r²SCAN-D4//ωB97X-D3(BJ) predicts that gas-phase CH3CH2I activation by IrCl(CO)3 through oxidative addition to yield Ir(C2H5)ClI(CO)3 (remark: the same calculation in ωB97M-V missed its lab check on transition metals' reaction enthalpies) has a heat of reaction ΔH at 298 K of -50.7 kJ/mol.
r²SCAN predicts that interstitial C at the coincidence interface of C54 TiSi2(001) with Si-terminated 3C-SiC(111) (1 solute per 0.59 nm², 3:7 surface-cell coincidence, twist 10.7°, SiC strain 1.6% and 1%, axes set so that a < b < c) (remark: this method missed its lab check; an idealized interface, with no sites tried inside the SiC; on the faces it's nearly two separate defects) has a Rice-Wang change in work of separation per solute atom, solute on the TiSi2 fracture surface (negative if embrittling) of -0.33 eV and a ΔW_sep/A, solute on the TiSi2 fracture surface of -0.09 J/m2.
RPBE on r²SCAN geometries gives B_Ru in a-Ru72B28 (mean across local environments, one per site) (remark: not checked against measurements; a learned potential made the glass) a substitutional energy with respect to bulk boron and bulk ruthenium of 0.48 eV.
HISS predicts that an O vacancy near the interface of SiO2 on polar 4H-SiC surfaces (3.1 Å into the amorphous SiO2 from interface 1, the Si face, (0001), of 4H-SiC against SiO2, total charge 0, reaction: Si-Si + NH3 → Si-NH2 + H-Si) (remark: one path at one site in one model; the bonds that change differ from those named; an end point may not be fully relaxed; the reactants have a lower arrangement; not checked against measurements) has a barrier for the forward reaction of 1.15 eV.
r²SCAN gives V on Rh's site in RhSi (Pnma) (rich limits set by the pure elements or spontaneous vacancies, ignoring other compounds) (remark: not checked against measurements) a dissolution energy of V from bulk V (Rh-rich) of 1.35 eV and a dissolution energy of V from bulk V (Si-rich) of -0.34 eV.
r²SCAN predicts that an O atom (bonded to 3 In and 1 Zn; 3.26 Å from the defect) at interstitial H (charge -1; as a hydroxyl; nearest metals Zn at 2.4 Å, Zn at 2.4 Å, Zn at 2.4 Å, Ga at 2.6 Å and In at 2.7 Å) in a-InGaZnO (In:Ga:Zn = 5:1:6) (remark: not checked against measurements; a learned potential made the glass; it may ionize in a larger cell; metals trap two of the electrons, and in HSE06 such forms are almost never as stable as charge +1; includes a lasting rearrangement of the glass; without the cell's charged background, about 0.2 eV higher per unit of positive charge; with the core hole its sign may differ) has an O 1s binding energy shift without final-state effects, relative to the O average in the defect-free film of -0.25 eV and a defect-induced initial-state shift in the O 1s binding energy of the same atom of -0.09 eV.
LAK with a full core hole on r²SCAN geometries gives an O atom (neighbours Ga at 1.85 Å (which has 4 O), Ga at 1.85 Å (4 O), Zn at 2.21 Å (4 O), Zn at 2.36 Å (5 O)) in amorphous Ga-Zn oxide (Ga:Zn = 1:1) (defect-free, quenched sample 4, 1 eV broadening, energy scale calibrated to ZnO's measured peak) (remark: such values missed their lab check; a learned potential made the glass) a location of the 5th of 6 maxima in the O K-edge absorption cross-section of 540.8 eV and a location of the 6th of 6 maxima in the O K-edge absorption cross-section of 544.7 eV.
rev-vdW-DF2 gives the surface reaction HCOOH* → CHOH* + O* over Ru(0001) at a chd coverage of 1.3 per nm² (1.59 nm² cell, chd: 1,3-cyclohexadiene) (remark: this method missed its lab check on clean surfaces' barriers; an adsorbed state may be short-lived; the search may have missed a lower arrangement of the layer) an Ea,rev (from separately adsorbed products) of 1.30 eV.
CCSD(T) with measured sublimation enthalpies predicts that WOF4(gas) + CH3OH(gas) → W(solid) + CO2(gas) + 4 HF(gas) has a heat of reaction at 298 K (ΔH) of 2.04 eV.
ωB97X-D3(BJ) gives the transition state of the gas-phase ligand exchange Cu(acac)2 + Si2H6 → CuH(acac) + CH3C(O)CHC(CH3)OSiH2SiH3 (doublet path; acac: acetylacetonate) a d(Cu–O) of the breaking bond of 2.05 Å, a Cu–O Mayer BO (bond being broken) of 0.41, a d(Si–H) of the breaking bond of 1.73 Å, a Si–H Mayer BO (bond being broken) of 0.39, a forming Cu–H bond length of 1.60 Å and a BO_Mayer(Cu–H) of the forming bond of 0.54.
transition-state theory on r²SCAN+rVV10 gives a nickel adatom on platinum (100) (remark: this method missed its lab check on barriers) a surface-diffusion hop rate per path, lowest-barrier direction, 25 °C of 0.00014 s⁻¹, a surface-diffusion hop rate per path, lowest-barrier direction, 100 °C of 0.29 s⁻¹, a surface-diffusion hop rate per path, lowest-barrier direction, 250 °C of 1700 s⁻¹ and a surface-diffusion hop rate per path, lowest-barrier direction, 400 °C of 210000 s⁻¹.
HSE06 on r²SCAN geometries predicts that an In atom (bonded to 4 O; to 5 O without the defect; 2.52 Å from the defect) at an O vacancy with one H 2.8 Å away (charge -1; as H on metal; the missing O was bonded to 3 In; the metals nearest to the vacant site are In at 1.9 Å, In at 2.0 Å, In at 2.5 Å, In at 3.1 Å and In at 3.2 Å) in amorphous In-Ga-Zn oxide (In:Ga:Zn = 4:2:3) (remark: such values missed their lab check, which had only other elements; a learned potential made the glass; metals trap two of the electrons, and in HSE06 such forms are almost never as stable as charge +1) has a ¹¹⁵In quadrupolar coupling constant C_Q of 271 MHz.
r²SCAN predicts that a S(O)-Ga(i) pair in β-gallium oxide (C2/m, No. 12) (most stable configuration of each charge state) (remark: not checked against measurements) has a relaxation volume for q = +1, EF at the VBM of 32.9 Å^3, a relaxation volume for q = +1, EF at the CBM of 40.2 Å^3, a formation energy shift per percent of tensile biaxial (001) strain, q = +1, at EF = EV of -404 meV/% and a slope of defect formation energy vs. tensile strain, uniaxial stress along [100], charge +1, Fermi level at the valence band edge of -73 meV/%.
BEEF-vdW on rev-vdW-DF2 geometries gives an ordered monolayer of the silanetriol C18H40O3Si (O-H* + R-Si(OH)3 → O-Si(OH)2R* + H2O, R = octadecyl) on Si(111), with one OH on each top Si atom (remark: not checked against measurements; the silanes aren't cross-linked; a small difference, which magnifies errors) a reaction energy per additional molecule as coverage goes from 3.13 to 3.91 nm⁻² (negative if favourable) of -0.7 eV.
GGA-PBEsol gives the band of the rock of CH3 bonded to N (the highest in wavenumber of 4 such; one mode per cell) at the reacting site after the step SiMe3(NMe2) → SiMe3* + NMe2* on Mo(110) bearing 0.5 ML O at threefold hollow sites in a (2×1) arrangement (1.1 nm² supercell) (remark: such values missed their lab check in r2SCAN+rVV10; the product may have lower forms) a band position (harmonic approximation) of 1162 cm^-1.
r²SCAN predicts that a Ga atom (with a share of the trapped electrons; neighbours O at 1.84, 1.87 and 1.87 Å; nearest metal In at 2.60 Å; 3.5 Å from the defect) at an O vacancy holding one H (charge -1; as H on metal; the missing O was bonded to 4 In; nearest metals In at 2.2 Å, In at 2.3 Å, In at 2.5 Å, In at 2.6 Å and Ga at 3.5 Å) in amorphous In-Ga-Zn oxide (In:Ga:Zn = 3:1:1) (remark: such values missed their lab check; a learned potential made the glass; it may ionize in a larger cell; metals trap two of the electrons, and in HSE06 such forms are almost never as stable as charge +1; the sign means little, as η is near 1) has a ⁷¹Ga QCC (C_Q) of -17.4 MHz and an electric-field-gradient (EFG) asymmetry η of 0.98.
DD-r²SCAN predicts that the Te(O) defect in α-alumina (R-3c, No. 167) (total magnetic moment 1 μB for q = +5 and 0 μB for q = +4, metastable configuration at q = +4) (remark: it has rearranged away from the named sites; an unsure charge correction) has a (+4/+5) transition level above the valence band of 2.93 eV and a (+4/+5) transition level below the conduction band of 7.22 eV.
HSE predicts that diffusion of the O self-interstitial along the Σ13 (510)[001] symmetric tilt grain boundary in rock-salt MgO (defect charge -2) (remark: the same calculation in r2SCAN missed its lab check; no finite-size charge correction; a carrier is delocalized, so it depends on the cell's size; not relaxed in its magnetic state; may depend on the cell's width) has a migration barrier along [1-50] of 5.33 eV and a lowest activation energy for migration along the boundary minus that in the bulk of 0.17 eV.
RPBE on rescaled r²SCAN geometries predicts that cleavage on the (11-20) plane of TiB2 (P6/mmm) (AlB2-type structure, cut between atomic planes 1.51 Å apart, with Ti and B outermost on both sides) (remark: not checked against measurements) has an ideal work of separation to form two surfaces relaxed with (1×1) periodicity of 7.59 J/m2, an unrelaxed work of separation (both surfaces combined) of 7.69 J/m2 and a maximum traction under rigid separation (estimated at the r2SCAN peak-traction opening) of 63.6 GPa.
r²SCAN ΔSCF on r²SCAN+rVV10 geometries predicts that a C atom (in C4F6; bonded to 2 F and C) of reacted hexafluorobutadiene (inserted into a surface Ge-Si bond) on Si0.5Ge0.5(100) surface with OH bound to the Si atom and H to the Ge atom of each dimer, on alternating sides of the row (coverage 0.82 × 10¹⁴ cm⁻²) (remark: not checked against measurements; one random arrangement of the alloy; other products may be lower; less sure, as electrons probably drifted into a level that the hole pulls down) has a C 1s XPS chemical shift referenced to the C atom bonded to C and 2 F in the free C4F6 molecule of -2.19 eV and a final-state contribution to the C 1s core-level shift relative to C bonded to 2 F and C in gas-phase C4F6 of -1.76 eV.
r²SCAN with half a core hole predicts that an O atom (neighbours In at 2.07 Å (which has 6 O), In at 2.08 Å (6 O), In at 2.09 Å (6 O)) in amorphous In-Ga-Zn oxide (In:Ga:Zn = 10:1:1) (defect-free, quenched sample 6, 1 eV broadening, energy scale calibrated to ZnO's measured peak) (remark: such values missed their lab check; a learned potential made the glass) has a rising-edge energy at 0.25 Mb in the O K-edge absorption spectrum of 531.58 eV, a centroid energy of the O K-edge absorption spectrum between 528 and 548 eV of 538.32 eV, a position of the 1st of 3 absorption peaks at the O K edge of 533.9 eV, an O K-edge XAS peak position (peak 2 of 3) of 538.0 eV and an energy of the 3rd of 3 absorption maxima at the oxygen K edge of 546.2 eV.
DD-r²SCAN gives a Mg(C)-Va(C) pair in cubic diamond (carbon) (total magnetic moment 3 μB for q = -1 and 2 μB for q = -2) (remark: the spin is unsure) a generalised configuration coordinate offset ΔQ between the -1 and -2 charge states of 0.41 amu^½ Å and a maximum atomic displacement between charge states -1 and -2 of 0.04 Å.
LDA on r²SCAN+rVV10 geometries predicts that a substrate-free TiO2 film (tetragonal rutile, P42/mnm) with (110) orientation and 6 layers of cations (2×1, bare, 1 Ce for Ti per cell (38 Å²), dopants in the middle layers of the film) (remark: not checked against measurements) has a solution energy (taking up fluorite CeO2 and giving off rutile TiO2) of 1.911 eV per Ce and a magnitude of the dopant-induced change in the vacuum potential step across the slab of 0.41 eV.
r²SCAN on HSE06 geometries gives an Al(Zr)-Va(O) pair in baddeleyite (zirconia) (charge +2, spin 1/2, on the O site with 3 Zr at a mean 2.09 Å, about C1 symmetry, nucleus: O with 3 Zr at 2.07 to 2.16 Å, 2.76 Å from the atom with the most spin) (remark: in a test radical the isotropic part was over 25% off the all-electron value) an isotropic ¹⁷O HFCC of -7.20 MHz and a ¹⁷O dipolar hyperfine coupling T (A∥ = a_iso + 2T) of -4.33 MHz.